clean Pt(111) surface, one impact of a neutral 4 eV Xe atom, incident at 45° from the normal, on a line that passes 0.70 Å from Pt at the top and 1.57 Å from Pt at the top, slab at 0 K, at the moment of the greatest force on the projectile by DFT (r2SCAN) (remark: not checked against measurements; one trajectory, not a mean) => potential energy (relative to the slab at rest and the projectile far away) 1.85 eV
clean W(100) surface, one impact of a neutral 8 eV He atom, incident along the normal, on a line that passes 1.45 Å from W at the top and 1.35 Å from W 1.5 Å below the top, slab at 0 K, at the moment of the greatest force on the projectile by RPBE on r2SCAN geometries (remark: not checked against measurements; one trajectory, not a mean) => potential energy (relative to the slab at rest and the projectile far away) 3.54 eV
p(2×2)-reconstructed clean Si(100) with buckled dimers, one impact of a neutral 25 eV Ar atom, incident along the normal, aimed at a point 0.1 Å from the middle of the widest gap between the top atoms, on a line that passes 2.00 Å from Si 1.4 Å below the top and 0.10 Å from Si 2.7 Å below the top, slab at 0 K, at the moment of the greatest force on the projectile by r2SCAN+rVV10 on r2SCAN geometries (remark: not checked against measurements; one trajectory, not a mean) => potential energy (relative to the slab at rest and the projectile far away) 13.29 eV
clean monoclinic HfO2(-111) surface, one impact of a neutral 50 eV Ar atom, incident along the normal, aimed at a point 0.1 Å from the middle of the widest gap between the top atoms, on a line that passes 0.30 Å from O 2.0 Å below the top and 1.78 Å from Hf 1.5 Å below the top, slab at 0 K, at the moment of the greatest force on the projectile by DFT (r2SCAN) (remark: not checked against measurements; one trajectory, not a mean) => potential energy (relative to the slab at rest and the projectile far away) 22.00 eV